Calculations on the (110) face of Mg-Hf-Ir compound MgHf2Ir3 [P4/mmm, #123] (8.9 Å film) with PBEsol yield a work function of 4.45 eV.

With HSE06, we obtain for the (001) face of Ti2W2C3 (titanium tungsten carbide) [C2/m, #12] (10.3 Å film) (remark: doubtful: it includes the strain energy of another functional's geometry) a surface energy of 2.88 J/m².

With PBEsol, we obtain for the (010) face of AlBiS2 (aluminum bismuth sulfide) [P2/c, #13] (10.5 Å film) a work function of 4.94 eV.

With r2SCAN, we obtain for a Si-for-As substitution (Si_As) in MgPt5As (magnesium platinum arsenide) [P4/mmm, #123] (1 in 4) a density of states within about 0.4 eV of the Fermi level of 0.455 states/eV per atom.

Calculations on CoSeS [P3m1, #156] with LDA yield a volume of 15.2 Å³ per atom.

With r2SCAN, we obtain for a Ta-for-Hf substitution (Ta_Hf) (9-fold site) in Hf-Cu-Ga compound Hf3CuGa3 [C2/m, #12] (8.33% Ta) a density of states within about 0.4 eV of the Fermi level of 0.512 states/eV per atom.

With MACE-MPA-0 (machine-learned potential), we obtain for half-Heusler ZrNiBi a volume of 20.5 Å³ per atom.

Calculations on LiLuS2 (lithium lutetium sulfide) [I4_1/amd, #141] with r2SCAN yield a hole mass (harmonic mean over directions) of 0.564 m_e.

With mBEEF, we obtain for the (10-10) surface of MgSc2SnO6 [P-3m1] (5.8 Å film) an ionization potential of 5.95 eV.

With Stillinger-Weber (force field), we obtain for CdHg4SSe4 [I-4m2] a shear modulus (Hill average) of 22.03 GPa, a Young's modulus (Hill average) of 58.29 GPa, an elastic constant C11 of 87.17 GPa, an elastic constant C12 of 34.02 GPa, an elastic constant C13 of 43.69 GPa and an elastic constant C33 of 77.21 GPa.

Calculations on Ca4GaP (calcium gallium phosphide) [P4/mmm, #123] with PBEsol yield a density of states within about 0.4 eV of the Fermi level of 0.508 states/eV per atom, a shear modulus (Hill average) of 19.59 GPa, a Young's modulus (Hill average) of 49.89 GPa, an elastic constant C11 of 58.37 GPa, an elastic constant C12 of 37.97 GPa and an elastic constant C13 of 14.46 GPa.

Calculations on neutral antisite Zn on the Al sublattice (Zn_Al) in Y-Zn-Al compound Y2ZnAl [Amm2, #38] (24-atom cell, from the pure elements) with HSE06 (remark: doubtful: it includes the strain energy of another functional's geometry) yield a defect formation energy of 0.34 eV.